compound; case; functional; result
Ru(0001) surface with a monolayer of hydrogen adsorbed at fcc hollow sites; "N atom (in a molecule with no bond to the surface; bonded to 2 N) of intact adsorbed benzotriazole, coverage 0.99 × 10¹⁴ cm⁻²"; r2SCAN+rVV10; "shortest bond length N-N 1.29 Å; longest bond length N-N 1.36 Å; height above the adsorbate-free surface's top heavy atom 3.6 Å"
adsorbate-free (111) surface of CoSi2 with Si/Co/Si as its top three atomic layers; N atom (bonded to 2 N, and to Co of the surface) of intact adsorbed benzotriazole, coverage 0.91 × 10¹⁴ cm⁻²; r2SCAN+rVV10; "shortest bond length N-N 1.33 Å; longest bond length N-N 1.34 Å; bond length N-Co (to the surface) 1.87 Å; height above the adsorbate-free surface's top heavy atom 1.4 Å"